{"formula": "tetragonal In2O5Pb3Se", "sg": "P4/mmm", "xc": "GGA-PBEsol", "lowest zone-center optical phonon frequency (negative if imaginary) [cm^-1]": -155.7}
{"formula": "tetragonal carbon dioxide", "sg": "P4_2/mnm", "case": "under an applied pressure of 3 GPa", "xc": "LDA", "lowest zone-center optical phonon frequency (negative if imaginary) [cm^-1]": 153.1}
{"formula": "GeMg4O5", "sg": "I4/mmm", "xc": "MACE-MPA-0 (machine-learned potential)", "lowest zone-center optical phonon frequency (negative if imaginary) [cm^-1]": -226.9}
{"formula": "Ti5NbRu6", "sg": "Immm", "xc": "PET-OMAD-S (machine-learned potential)", "lowest zone-center optical phonon frequency (negative if imaginary) [cm^-1]": 135.8}
{"formula": "tetragonal CrHf2Zn", "sg": "P4/mmm", "xc": "GGA-PBEsol", "lowest zone-center optical phonon frequency (negative if imaginary) [cm^-1]": 91.09}
{"formula": "tetragonal CoGeRh2", "sg": "I4/mmm", "xc": "GGA-PBEsol", "lowest zone-center optical phonon frequency (negative if imaginary) [cm^-1]": 106.1}
{"formula": "cubic AuCu4La", "sg": "F-43m", "xc": "r²SCAN", "lowest zone-center optical phonon frequency (negative if imaginary) [cm^-1]": 78.35}
{"formula": "tetragonal NOTi4", "sg": "I4_1md", "xc": "PET-OMat-S (machine-learned potential)", "lowest zone-center optical phonon frequency (negative if imaginary) [cm^-1]": -56.64}
{"formula": "Ba6MgCu", "sg": "I4/mmm", "xc": "HSE", "lowest zone-center optical phonon frequency (negative if imaginary) [cm^-1]": 32.86}
{"formula": "triclinic C26H10N4", "sg": "P-1", "case": "under an applied pressure of 6 GPa", "xc": "PET-OMat-S+D3(BJ) (machine-learned potential)", "lowest zone-center optical phonon frequency (negative if imaginary) [cm^-1]": 69.03}
{"formula": "tetragonal CuF4La", "sg": "P4/mmm", "xc": "PET-MAD-S 1.6 (machine-learned potential)", "lowest zone-center optical phonon frequency (negative if imaginary) [cm^-1]": -82.56}
{"formula": "orthorhombic InMgRu", "sg": "Amm2", "xc": "GGA-PBEsol", "lowest zone-center optical phonon frequency (negative if imaginary) [cm^-1]": 71.26}
{"formula": "orthorhombic CaIrNi", "sg": "Imma", "xc": "PET-OMat-S (machine-learned potential)", "lowest zone-center optical phonon frequency (negative if imaginary) [cm^-1]": 81.58}
{"formula": "orthorhombic HfMo6N8Zr", "sg": "Fmmm", "xc": "SevenNet-0 (machine-learned potential)", "lowest zone-center optical phonon frequency (negative if imaginary) [cm^-1]": -201.4}
{"formula": "orthorhombic Au6Co2Ni", "sg": "Fmmm", "xc": "EAM (force field)", "lowest zone-center optical phonon frequency (negative if imaginary) [cm^-1]": 68.13}
{"formula": "orthorhombic Ti5W", "sg": "Amm2", "xc": "PET-OMat-S (machine-learned potential)", "lowest zone-center optical phonon frequency (negative if imaginary) [cm^-1]": 47.37}